Calculated properties

(101) Ga₄Ba₉ surface in I4/m, 10.4-Å-thick slab by HSE06 hybrid DFT (remark: doubtful: it includes the strain energy of another functional's geometry) → E_surf 0.28 J/m2
(001) VTaB₃ surface in Cmcm, 9.1-Å-thick slab by DFT (PBEsol) → E_surf 3.53 J/m2
CaMg3Cu3 in P63/m, (0001) surface, 6.3 Å film by HSE06 hybrid DFT (remark: doubtful: it includes the strain energy of another functional's geometry) → E_surf 0.89 J/m2
sodium aurate (NaAuO₂) in Cmcm, (100) slab, 9.0-Å-thick slab by HISS (remark: doubtful: it includes the strain energy of another functional's geometry) → E_surf 0.21 J/m2
CaRuGa2 in Pnma, (100) surface, 3.7 Å film by r2SCAN meta-GGA → E_surf 1.27 J/m2
(100) PdBaP surface in I4₁md, 6.6-Å-thick slab by r2SCAN meta-GGA → E_surf 0.94 J/m2
(001) TiZrGe surface in I4/mmm, 14.8-Å-thick slab by optB88-vdW (remark: doubtful: it includes the strain energy of another functional's geometry) → E_surf 1.87 J/m2
AuInSn in F-43m, (110) surface, 7.0 Å film by r2SCAN+SOC (remark: doubtful: it includes the strain energy of another functional's geometry) → E_surf 0.62 J/m2
(112̄0) AlPt₂Y surface in R3̄m, 6.5-Å-thick slab by MS-PBEl (remark: doubtful: it includes the strain energy of another functional's geometry) → E_surf 1.51 J/m2
(001) AlTi₂O₅ surface in Cmcm, 9.7-Å-thick slab by DFT (PBEsol) → E_surf 1.54 J/m2
Ti2MoFe in P4/mmm, (110) surface, 8.5 Å film by EAM (force field) → E_surf 1.75 J/m2
(101) WNb₄Si₃ surface in I4/mcm, 4.5-Å-thick slab by PET-OMat-S (machine-learned potential) → E_surf 2.22 J/m2
(001) CoFe₆ surface in I4/mmm, 9.8-Å-thick slab by DFT (PBEsol) → E_surf 2.98 J/m2
(001) CdRbGeAs₂ surface in P1̄, 12.2-Å-thick slab by DFT-LDA (remark: doubtful: it includes the strain energy of another functional's geometry) → E_surf 0.68 J/m2
Pb5CdS6 in C2/m, (010) surface, 18.5 Å film by r2SCAN+rVV10 → E_surf 0.58 J/m2
(010) RuUB₄ surface in Cmmm, 9.3-Å-thick slab by DFT (PBEsol) → E_surf 3.17 J/m2
(110) HgTm surface in Pm3̄m, 5.2-Å-thick slab by optPBE-vdW (remark: doubtful: it includes the strain energy of another functional's geometry) → E_surf 0.82 J/m2
(001) Pd₁₂Mo surface in Im3̄, 3.7-Å-thick slab by WC (remark: doubtful: it includes the strain energy of another functional's geometry) → E_surf 2.10 J/m2
(101̄1) Bi₂ZnO₆ surface in P3̄1m, 9.7-Å-thick slab by PBEsol+U (remark: doubtful: it includes the strain energy of another functional's geometry) → E_surf 0.63 J/m2
(001) ZnPd₄Ti₄ surface in I4/mmm, 7.6-Å-thick slab by PET-OMat-S (machine-learned potential) → E_surf 1.66 J/m2
(001) rock salt strontium monosulfide surface, 12.0-Å-thick slab by AM05 (remark: doubtful: it includes the strain energy of another functional's geometry) → E_surf 0.43 J/m2
(100) VTi₂O₆ surface in Pnnm, 7.0-Å-thick slab by DFT (PBEsol) → E_surf 0.83 J/m2
(100) PdHf₂Ge₂ surface in P4/mbm, 9.8-Å-thick slab by DFT (PBEsol) → E_surf 1.99 J/m2
(100) AlNiCo₂ surface in I4̄m2, 5.4-Å-thick slab by DFT (PBEsol) → E_surf 2.59 J/m2